amorphous InGaZnO4 of low density (5.53 g/cm³), Zn atom (bonded to 4 O; to 5 O without the defect; 3.41 Å from the defect) at interstitial H (charge -1; as a hydroxyl; nearest metals Zn at 2.4 Å, Ga at 2.4 Å, Ga at 2.5 Å, Ga at 2.6 Å and In at 2.7 Å) | LAK on r2SCAN geometries (remark: such values missed their lab check; a learned potential made the glass; metals trap two of the electrons, and in HSE06 such forms are almost never as stable as charge +1; includes a lasting rearrangement of the glass) | ⁶⁷Zn C_Q: -18.8 MHz